compound	system	functional	remark	base-10 logarithm of the forward reaction rate (s⁻¹ per vacant site) for the gaseous reactant at 1 Torr and 100 °C	base-10 logarithm of the forward reaction rate (s⁻¹ per vacant site) for the gaseous reactant at 1 Torr and 200 °C	base-10 logarithm of the forward reaction rate (s⁻¹ per vacant site) for the gaseous reactant at 1 Torr and 300 °C	base-10 logarithm of the forward reaction rate (s⁻¹ per vacant site) for the gaseous reactant at 1 Torr and 400 °C	lg(k/s⁻¹) for passage over the barrier from the adsorbed state at 100 °C	lg(k/s⁻¹) for passage over the barrier from the adsorbed state at 200 °C
hydroxylated α-cristobalite SiO2(101) (single silanols, 4.9 OH/nm²)	reaction O-H* + BH3 → O-BH2* + H2 (first ligand exchange), simulation cell of area 1.63 nm²	transition-state theory on r2SCAN+rVV10	this method missed its lab check on barriers	1.1	1.1	1.0	1.0	1.3	3.5